hydroxylated monoclinic HfO<sub>2</sub>(-111) surface (2.3 terminal OH/nm², 2.3 bridging OH/nm²), C atom (in C7H12HfNO; bonded to 3 H and N; one of 2 alike) of the adsorbed product of the step O-Hf(C5H5)(NMe2)2* + H2O → O-Hf(C5H5)(NMe2)(OH)* + HNMe2 (earlier: HfCp(NMe2)3 binds at O-H and loses NMe2 as HNMe2), surface coverage 0.76 nm⁻² by r²SCAN on r²SCAN+rVV10 geometries (remark: the product may have lower forms) -> Bader charge of C (ground state) 0.21 e, Bader charge of C (with the core hole, counting its charge) -0.83 e, adsorbate's gain of Bader electrons with the core hole (which overstates the charge transfer) 0.17
Mo(110)-(2×1) with 0.5 ML of O in threefold hollow sites, C atom (bonded to H, 2 C and Ru; one of 6 alike) of intact adsorbed (benzene)(1,3-cyclohexadiene)ruthenium, surface coverage 0.89 nm⁻² by r²SCAN on r²SCAN+rVV10 geometries (remark: partly dissociated, with a bond stretched by over 18%; at best metastable, as a reacted form is lower) -> Bader charge of C (ground state) -0.12 e, Bader charge of C (with the core hole, counting its charge) -1.26 e, adsorbate's gain of Bader electrons with the core hole (which overstates the charge transfer) 0.68, range of the initial-state C 1s shifts over the like atoms (highest less lowest) 0.44 eV
α-cristobalite SiO2(101) with 4.9 single silanols per nm², C atom (in C6H16HfN2; bonded to 2 H, N and C; one of 2 alike) of the adsorbed product of the step O-Hf(NEtMe)3* + H → O-Hf(NEtMe)2* + HNEtMe (earlier: Hf(NEtMe)4 binds at O-H and loses NEtMe as HNEtMe), coverage 0.61 per nm² by r²SCAN on r²SCAN+rVV10 geometries (remark: the product may have lower forms) -> Bader charge of C (ground state) 0.42 e, Bader charge of C (with the core hole, counting its charge) -0.74 e, adsorbate's gain of Bader electrons with the core hole (which overstates the charge transfer) 0.10
bare Ru(0001) surface, C atom (in CH3; bonded to 3 H, and to 3 Ru of the surface) of the adsorbed product of the step OMe* → O* + CH3* (earlier: OMe is adsorbed alone), surface coverage 0.99 nm⁻² by r²SCAN on r²SCAN+rVV10 geometries (remark: the product may have lower forms) -> Bader charge of C (ground state) -0.40 e, Bader charge of C (with the core hole, counting its charge) -1.20 e, adsorbate's gain of Bader electrons with the core hole (which overstates the charge transfer) 0.68
bare Si(100), with buckled dimers (p(2×2)), C atom (bonded to O, and to Si of the surface) of intact adsorbed CO, coverage 0.85 per nm² by r²SCAN on r²SCAN+rVV10 geometries (remark: less sure, as electrons probably drifted into a level that the hole pulls down) -> Bader charge of C (with the core hole, counting its charge) 0.06 e, adsorbate's gain of Bader electrons with the core hole (which overstates the charge transfer) 0.98
amorphous Al<sub>2</sub>O<sub>3</sub> surface with OH at an areal density of 7.2 nm⁻², C atom (in a molecule with no bond to the surface; bonded to 3 F and C) of intact adsorbed CF3COOH, surface coverage 0.90 nm⁻² by r²SCAN on r²SCAN+rVV10 geometries (remark: one small patch, and a learned potential made the glass; the surface is metastable, as it has a lower form; at best metastable, as a reacted form is lower) -> Bader charge of C (ground state) 1.85 e, Bader charge of C (with the core hole, counting its charge) 0.93 e, adsorbate's gain of Bader electrons with the core hole (which overstates the charge transfer) 0.09